Computed values

Ca3Ni2Ga3 (P-1), neutral Ga-on-Ni antisite, 32-atom cell / HSE06 / density of states within about 0.4 eV of the Fermi level 0.410 states/eV per atom
rhombohedral VZr3S8 (R-3m) / r2SCAN+D3(BJ) / density of states within about 0.4 eV of the Fermi level 0.276 states/eV per atom / spin polarisation near the Fermi level 81.70 % / largest spin moment on one atom 1.147 μB
Co3Si (P63/mmc), Ti substituting for Si, 1 in 6 / r2SCAN+rVV10 / density of states within about 0.4 eV of the Fermi level 1.055 states/eV per atom
rhombohedral Au4RhBa8 (R-3m), In substitutional on Au (In_{Au}) (site 1 of 2), 1 out of 8 / r2SCAN+SOC / density of states within about 0.4 eV of the Fermi level 0.794 states/eV per atom